DFT results

## La10Sn4O3 (space group I4/mmm)
r²SCAN results
TCR at room temperature: 0.35 % per K
electrical resistivity at 77 K: 17 micro-ohm cm
resistivity of a 8 nm nanowire along the most favorable of the three axes at room temperature: 72 micro-ohm cm
current-weighted electron mean free path at room temperature: 2.3 nm
Drude scattering time τ at room temperature: 5.7 fs
electron thermal conductivity k_e at room temperature (WF law): 8.7 W m-1 K-1

## indium gallium arsenide (In2GaAs3) (space group I-4m2, tetragonal)
r²SCAN+rVV10 results
centroid of the phonon DOS: 157 1/cm
equivalent Debye temperature for the first phonon frequency moment: 302 K
max. phononic bandgap width: 0 1/cm
ZPE: 29.2 meV per atom
constant-volume specific heat (Cv, 298 K): 0.270 J/(g K)

## CdIn4As4Se (space group R3m, rhombohedral), T = 300 K
r²SCAN+rVV10 results
upper cut-off frequency enclosing 50% of the integrated spectral thermal conductivity κ(ω) for 100 nm grains: 52 1/cm
upper cut-off frequency enclosing 90% of the integrated spectral thermal conductivity κ(ω) for 100 nm grains: 108 1/cm

## nickel manganese platinum oxide (Ni2MnPtO8) (space group P2/m, monoclinic)
r²SCAN+U results
centroid of the phonon DOS: 389 1/cm
equivalent Debye temperature for the first phonon frequency moment: 746 K
max. phononic bandgap width: 14 1/cm
ZPE: 72.3 meV per atom
constant-volume specific heat (Cv, 298 K): 0.445 J/(g K)